Simulation summary

We ran Boltzmann transport at a constant relaxation time (r²SCAN's bands fitted to HSE06's, with spin-orbit coupling) on ordered Na$_{0.25}$Li$_{0.75}$H [Cmmm] (temperature: 600, bands: hse06, doping: 20) and found that its p-type Seebeck coefficient S (CRTA, p = 10²⁰ cm⁻³, T = 600 K) is 381 μV K⁻¹, its hole conductivity effective mass m*$_c$ (p = 10²⁰ cm⁻³, T = 600 K) is 0.79 m_e, its N$_v$*K* for holes (p = 10²⁰ cm⁻³, T = 600 K) is 13.6, its (S²σ)_max for hole doping (CRTA, τ = 10 fs, T = 600 K) is 127.3 μW/(cm K²), its maximum p-type power factor along the best axis at 600 K (τ = 10 fs) is 142.7 μW/(cm K²) and its peak σS² along the most favourable axis relative to σS² along the least favourable axis at equal p-type doping (600 K) is 1.2.
When Li4 P2 Sr1 [P6$_3$/mmc] (temperature: 600, bands: hse06, doping: 20) is calculated with Boltzmann transport at a constant relaxation time (r²SCAN's bands fitted to HSE06's, with spin-orbit coupling), the p-type Seebeck coefficient S (CRTA, p = 10²⁰ cm⁻³, T = 600 K) is 263 μV K⁻¹, the hole conductivity effective mass m*$_c$ (p = 10²⁰ cm⁻³, T = 600 K) is 1.02 m_e, the N$_v$*K* for holes (p = 10²⁰ cm⁻³, T = 600 K) is 2.3, the (S²σ)_max for hole doping (CRTA, τ = 10 fs, T = 600 K) is 36.6 μW/(cm K²), the maximum p-type power factor along the best axis at 600 K (τ = 10 fs) is 43.3 μW/(cm K²) and the peak σS² along the most favourable axis relative to σS² along the least favourable axis at equal p-type doping (600 K) is 1.2.
When Ag3 K1 Na2 Sb2 [R$\bar{3}$m] (temperature: 600, bands: hse06, doping: 20) is calculated with Boltzmann transport at a constant relaxation time (r²SCAN's bands fitted to HSE06's, with spin-orbit coupling), the p-type Seebeck coefficient S (CRTA, p = 10²⁰ cm⁻³, T = 600 K) is 112 μV K⁻¹, the hole conductivity effective mass m*$_c$ (p = 10²⁰ cm⁻³, T = 600 K) is 0.58 m_e, the N$_v$*K* for holes (p = 10²⁰ cm⁻³, T = 600 K) is 0.7, the (S²σ)_max for hole doping (CRTA, τ = 10 fs, T = 600 K) is 6.3 μW/(cm K²), the maximum p-type power factor along the best axis at 600 K (τ = 10 fs) is 37.9 μW/(cm K²) and the peak σS² along the most favourable axis relative to σS² along the least favourable axis at equal p-type doping (600 K) is 3.8.
We ran Boltzmann transport at a constant relaxation time (r²SCAN's bands fitted to HSE06's, with spin-orbit coupling) on KSbTe2 [R-3m] (temperature: 600, bands: hse06, doping: 20) and found that its p-type Seebeck coefficient S (CRTA, p = 10²⁰ cm⁻³, T = 600 K) is 371 μV K⁻¹, its hole conductivity effective mass m*$_c$ (p = 10²⁰ cm⁻³, T = 600 K) is 1.12 m_e, its N$_v$*K* for holes (p = 10²⁰ cm⁻³, T = 600 K) is 7.0, its (S²σ)_max for hole doping (CRTA, τ = 10 fs, T = 600 K) is 70.5 μW/(cm K²), its maximum p-type power factor along the best axis at 600 K (τ = 10 fs) is 103.0 μW/(cm K²) and its peak σS² along the most favourable axis relative to σS² along the least favourable axis at equal p-type doping (600 K) is 18.7.